Computed values

* C5N4 in #161, P = 1 GPa: HSE06+D3 calculated band gap 7.40 eV
* Mg2Cd4S3Se3 in #10: HSEsol calculated band gap 0.72 eV
* ZnPd2Cu in #225, (110)-plane biaxial strain: +1.6%: DFT-r2SCAN calculated band gap 0.00 eV
* Nb3Ta2Mo2 in R-3m, on the lattice of Nb3W2Mo2: DFT-HSE06 calculated band gap 0.00 eV
* LiAgSO4 in #82: DD-RSH-CAM calculated band gap 7.82 eV
* Sr2ZrAlO6 in #225: HSE12+SOC calculated band gap 0.00 eV
* Ba2P in #141, lattice parameters set to Sr2P values: DFT-HSE06 calculated band gap 0.00 eV
* LaBiFeAlO6 in #146: rMGGAC (remark: not the ground state) calculated band gap 1.89 eV